| crystal | space group | method | result |
|---|---|---|---|
| Al3Rh2La | P6/mmm, No. 191 | r²SCAN | (ρλ)_max (worst transport axis) 19.7 ×10⁻¹⁶ Ω m²; charge-current spin polarization Pj 8 % |
| Nb2RbPSe10 | Pc, No. 7 | r2SCAN+rVV10 | mean net atomic charge of Rb from Bader analysis 0.84 e; mean net atomic charge of Nb from Bader analysis 1.52 e; mean net atomic charge of P from Bader analysis 0.52 e; mean net atomic charge of Se from Bader analysis -0.44 e |
| La2Pd3Si | Fmmm | r²SCAN | unscreened free-carrier plasma energy ħω_p 2.68 eV; lowest bare plasma energy over all polarisations 1.94 eV; lowest plasmon frequency 11.21 eV; plasmonic quality factor −ε1/ε2 at 633 nm 0.34; solar absorptance αs (opaque) 43 %; visible transmittance T_vis at a film thickness of 10 nm 37 % |
| ordered ZnI1.5Br0.5 | Pmm2, No. 25 | r2SCAN+rVV10 | mean atoms-in-molecules (AIM) basin volume for Zn 15.1 Å³; mean atoms-in-molecules (AIM) basin volume for I 45.0 Å³; mean atoms-in-molecules (AIM) basin volume for Br 37.3 Å³ |